Computed values

When a freestanding sheet of InPbClI2 in Cmcm (2 layers) is calculated with HSE06, the calculated band gap Eg is 2.90 eV.
When La3ScO6 in R3 is calculated with r²SCAN-L (remark: doubtful: the cell isn't fully relaxed), the formation energy is -3.60 eV per atom.
We ran optB88-vdW on Hf3S2SeTe3 in P31m and found that its elastic stiffness coefficient c33 is 37.53 GPa, its elastic stiffness coefficient c44 is 10.19 GPa and its VRH Poisson's ratio is 0.240.
We ran PBEsol on Ti5VRh6 in Immm and found that its DOS near EF (about ±0.4 eV) is 0.765 states/eV per atom.